Within HSE06+D3(BJ), GaCl (space group Cmcm, No. 63) ([001] axis strained uniaxially by +0.8%) (remark: doubtful: it relaxed to a cell whose proportions differ from the given one's by over 8%) is found to have a calculated minimum vertical band gap of 1.526 eV, a strain energy of 0.349 meV atom⁻¹ and a uniaxial stress σ (positive in tension) of 0.577 GPa.
ordered Ga$_{0.5}$Al$_{0.5}$N (space group Pmn2$_{1}$, No. 31) ((001) biaxial strain, ε = -4.5%) was studied in HSE06, where its calculated minimum vertical band gap equals 4.410 eV.
Within HSE06, CsCdTlCl$_{6}$ (space group P312, No. 149) is found to have a calculated minimum vertical band gap of 3.480 eV.
NaSc2BiO6 (space group R3) was studied in WC, where its calculated minimum vertical band gap equals 1.952 eV.
Within DD-RSH-CAM+SOC, Ba2LaNbO6 (space group C2/m) (+2% uniaxial strain along [010]) is found to have a calculated minimum vertical band gap of 5.818 eV.
CsRbSn$_{2}$O$_{3}$ (space group R$\bar{3}$m, No. 166) (under 1.5 GPa pressure) was studied in DD-r²SCANH, where its calculated minimum vertical band gap equals 2.300 eV.
ordered SrS$_{0.2}$Se$_{0.8}$ (space group I4/mmm, No. 139) (under 4 GPa pressure) was studied in r2SCAN, where its calculated minimum vertical band gap equals 2.561 eV.
Within LDA, ordered KLiCdSe$_{1.5}$S$_{0.5}$ (space group C2, No. 5) (using the Rb$_{2}$Li$_{2}$Cd$_{2}$Se$_{3}$S cell parameters) is found to have a calculated minimum vertical band gap of 1.327 eV.
Within HSE06, GaBP$_{2}$ (space group R3m, No. 160) (+1.5% biaxial (10$\bar{1}$0) strain at constant perpendicular cell length) is found to have a calculated minimum vertical band gap of 1.975 eV.
Within HSE06, PbHgS$_{2}$ (space group Pmn2$_{1}$, No. 31) (under 1 GPa pressure) is found to have a calculated minimum vertical band gap of 1.006 eV.
Within HLE17, ordered Sn$_{0.2}$Si$_{0.8}$C (space group I$\bar{4}$, No. 82) is found to have a calculated minimum vertical band gap of 2.847 eV.
Within r2SCAN, GeBi$_{2}$Se$_{4}$ (space group R$\bar{3}$m, No. 166) (under 1 GPa pressure) is found to have a calculated minimum vertical band gap of 0.583 eV.
Ba$_{2}$Cu$_{3}$AgO$_{4}$ (space group C2/m, No. 12) was studied in r²SCAN+rVV10, where its calculated minimum vertical band gap equals 1.867 eV.
KTlGeCl$_{6}$ (space group F$\bar{4}$3m, No. 216) (using the CsKGeCl$_{6}$ cell parameters) was studied in HSE06, where its calculated minimum vertical band gap equals 3.606 eV.
Pb$_{3}$Ga$_{2}$O$_{6}$ (space group I4/mmm, No. 139) was studied in GW (G0W0 from r²SCAN), where its calculated minimum vertical band gap equals 2.227 eV.
Within HSE06, Rb$_{2}$HfBr$_{4}$I$_{2}$ (space group C2/m, No. 12) (using the Rb$_{2}$TiBr$_{4}$I$_{2}$ cell parameters) is found to have a calculated minimum vertical band gap of 3.878 eV.